Computed values

clean (100) surface of silicon with p(2×2) ordering of buckled dimers, surface Si atom (bonded to 3 Si, and to O of the adsorbate; 0.4 Å below the adsorbate-free surface's top heavy atom) beside intact adsorbed SiMe3(OMe), adsorbed at an areal density of 0.85/nm² by r2SCAN+rVV10 (remark: at best metastable, as a reacted form is lower) → d_min(Si–Si) 2.37 Å, longest Si–Si bond length 2.41 Å, distance from surface Si to the bonded O atom of the adsorbate 1.86 Å